DFT results

r²SCAN run on MgIr2Sn (P4/mmm) finished: states at the Fermi level per eV per atom of its element (Ir 5d) = 0.39, states at the Fermi level per eV per atom of its element (Sn 5s) = 0.049, states at the Fermi level per eV per atom of its element (Sn 5p) = 0.16
r²SCAN run on MgRuTaO₆ (P4₂nm, no. 102) finished: net magnetic moment = 0.00 μB per atom
r²SCAN run on CePt₅Sb (P-1, no. 2) finished: states at the Fermi level = 0.57 per eV per atom
r²SCAN run on CaScMg₂Au₄ (R-3m, no. 166) finished: plasma frequency = 5.63 eV, rms Fermi velocity = 6.92 ×10⁵ m/s, resistivity times mean free path = 11.8 ×10⁻¹⁶ Ω m², lowest plasma frequency = 5.01 eV, highest plasma frequency = 5.91 eV, resistivity times mean free path along best axis = 10.7 ×10⁻¹⁶ Ω m²
r2SCAN+rVV10 run on C₁₃H₉N₅O₅Zn (C2/c, no. 15) finished: elastic constant (C44) = 11.6 GPa, elastic constant (C55) = 18.0 GPa, elastic constant (C66) = 12.3 GPa, elastic constant (C15) = -35.4 GPa, elastic constant (C25) = -7.4 GPa, elastic constant (C35) = -7.8 GPa
r²SCAN run on LaY₂ZrN₄ (P2/m, no. 10) finished: shear modulus = 118 GPa, Young's modulus = 290 GPa, Poisson ratio = 0.23, density = 6.51 g/cm³, hydrostatic bulk modulus = 177 GPa, universal anisotropy index = 0.02
r²SCAN run on Eu₃TaO₆ (R-3, no. 148) finished: mean Bader charge (Eu) = 1.77 e, mean Bader charge (Ta) = 2.97 e, mean Bader charge (O) = -1.38 e
r²SCAN run on SrCaTi₂O₆ (Cmcm, no. 63) finished: mean Bader basin volume (Sr) = 14.9 Å³, mean Bader basin volume (Ca) = 11.8 Å³, mean Bader basin volume (Ti) = 6.7 Å³, mean Bader basin volume (O) = 12.6 Å³
r²SCAN run on Sr3Pd2 (P4/mbm) finished: interband ε2 (3 eV) = 7.4, interband ε2 (5 eV) = 2.7
r²SCAN run on PbTh(PO₄)₂ (P-1, no. 2) finished: mean Bader basin volume (Pb) = 19.4 Å³, mean Bader basin volume (Th) = 17.0 Å³, mean Bader basin volume (P) = 2.8 Å³, mean Bader basin volume (O) = 13.9 Å³
r²SCAN run on Na4YPu3S8 (R-3m) finished: computed band gap with spin-orbit coupling = 0.62 eV
r²SCAN run on SmRu₂Si₂ (I4/mmm, no. 139) finished: permittivity at 633 nm (ε1) = 5.1, permittivity at 633 nm (ε2) = 16
r²SCAN run on LaHfRh2 (P4/mmm) finished: mean Bader charge (La) = 1.20 e, mean Bader charge (Hf) = 1.67 e, mean Bader charge (Rh) = -1.43 e
r²SCAN run on Y2Ni4CuP3 (P-4m2) finished: absorption of a small sphere in water (400 to 700 nm) = 19 μm²/μm³, absorption of a small sphere in water (700 to 1350 nm) = 6.9 μm²/μm³
r²SCAN run on Ce₈Re₁₃B₁₂ (R-3m, no. 166) finished: formation energy = -0.42 eV per atom
r2SCAN+rVV10 run on C₁₀H₁₂CoN₂O₈P₂ (P-1, no. 2) finished: nearest neighbours (H–O) = 0.99 Å, nearest neighbours (H–C) = 1.08 Å, nearest neighbours (N–C) = 1.33 Å, nearest neighbours (P–O) = 1.50 Å, nearest neighbours (Co–O) = 1.99 Å